Simulation summary

* methylated amorphous SiO2 (a model of SiOCH), with 2.8 Si-CH3 and 1.4 OH per nm², reaction O-H* + RuO4 → O-RuO3(OH)*, 1.45 nm² cell, gas at 10 Pa: transition-state theory on r2SCAN+rVV10 (remark: this method missed its lab check on sticking probabilities; a lower, reacted state exists; one patch of a glass that a learned potential made; the slab may have a lower form; with estimated vibrations) log10 of the attempt frequency for reaction from the adsorbed state in s⁻¹ at 250 °C 11.5, log10 of the rate constant from the adsorbed state in s⁻¹ at 250 °C -0.4
* amorphous Si3N4 with 4.3 NH2 and 4.3 NH per nm², reaction [C2H2N3]* + Ru(tmm)(CO)3 → [C2H2N3]Ru(tmm)(CO)2* + CO (Ru(tmm)(CO)3 = tricarbonyl(trimethylenemethane)ruthenium) at a full inhibitor layer of 1,2,4-triazole (bound by triazole + NH2* → C2H2N3* + NH3; 3.4 per nm²), 1.16 nm² cell, gas at 10 Pa: transition-state theory on r2SCAN+rVV10 (remark: not checked against measurements; from a constrained structure, not a true saddle; its edge-sharing tetrahedra may be unusually reactive; one patch of a glass that a learned potential made; the slab has a lower form; with estimated vibrations) log10 of the attempt frequency for reaction from the adsorbed state in s⁻¹ at 250 °C 13.5